| formula | system | method | remark | Hf 4f7/2 binding energy (referenced to the vacuum level of the adsorbate-free surface, calibrated to one measured line) [eV] |
|---|---|---|---|---|
| pristine β-Si3N4(0001) | Hf atom (bonded to 3 N and C, and to 3 N of the surface) of intact adsorbed HfCp(NMe2)3, at a coverage of 0.67/nm² | HSE06 ΔSCF on r2SCAN+rVV10 geometries | its lab check passed, but had no case like this; the surface is metastable, as it has a lower form; partly dissociated, with a bond stretched by over 18%; its calibration, in a metal, may not carry over; at best metastable, as a reacted form is lower; less sure, as electrons probably drifted into a level that the hole pulls down; less sure for a transition metal in a compound | 22.25 |